{"formula": "InGaZnO₄ (amorphous)", "case": "O atom (bonded to 2 In and 1 Ga; 3.38 Å from the defect) at an O vacancy holding one H (charge -1; as H on metal; the missing O was bonded to 1 In, 1 Ga and 1 Zn; nearest metals In at 1.6 Å, Ga at 1.7 Å, Zn at 2.5 Å, Zn at 2.7 Å and Ga at 3.7 Å)", "xc": "r2SCAN", "remark": "not checked against measurements; a learned potential made the glass; metals trap two of the electrons, and in HSE06 such forms are almost never as stable as charge +1; without the cell's charged background, about 0.2 eV higher per unit of positive charge; with the core hole its sign may differ", "initial-state O 1s binding-energy shift (relative to its element's mean in the defect-free film) [eV]": -0.05, "initial-state O 1s binding-energy shift (relative to the same atom without the defect) [eV]": -0.31}